Calculated properties

RbLaSe2 in R-3m by GW (G0W0@PBEsol) => calculated direct band gap 3.866 eV
InGa5P6 in P3m1 by r2SCANh => calculated direct band gap 1.786 eV
MgCdZn2Te4 in Amm2 by GGA-PBEsol => calculated direct band gap 1.197 eV
Au2Al2S3Se in C2, at the lattice parameters of Ag2Al2S3Se by HSE06 hybrid DFT => calculated direct band gap 3.123 eV
As2SSe2 in R-3m, (0001) biaxial strain, ε = -1.5% by B1WC => calculated direct band gap 1.129 eV
orthorhombic yttrium indate, +1.5% shear, axes [001] and [010] by HSE06 hybrid DFT => calculated direct band gap 4.293 eV
gallium sesquioxide in R3m by SCAN => calculated direct band gap 2.581 eV; vs experiment: Ga2O3 (β, C2/m): smallest direct gap = 4.9 eV (ARPES)
BaSnZr2O6 in Imm2 by HSE12 => calculated direct band gap 4.411 eV
Ti2Ge5C7 in R3m, (0001) in-plane biaxial strain of +2.4%, no out-of-plane cell relaxation by r2SCAN0 => calculated direct band gap 3.211 eV
Ba2HFBr2 in P-4m2 by r2SCAN+rVV10 => calculated direct band gap 4.233 eV
Sr2ZnO2Br2 in C2/m, at the lattice parameters of Sr2ZnO2I2 by DD-r2SCANH => calculated direct band gap 6.228 eV
SnPbSi6 in P-42m, on the lattice of SnGeSi6 by HSE06 hybrid DFT => calculated direct band gap 0.201 eV
KrH2 in P42/mnm by evGW0@r2SCAN => calculated direct band gap 13.82 eV
Mg2SnGeAs4 in I-4, at the lattice parameters of Cd2SnGeAs4 by DFT-LDA => calculated direct band gap 0.374 eV
Ga2AlP2As in Imm2, (010) biaxial strain, ε = +1% by HSE06 hybrid DFT => calculated direct band gap 2.485 eV
Sn2GeSiO8 in Cmm2 by HSE06 hybrid DFT => calculated direct band gap 3.501 eV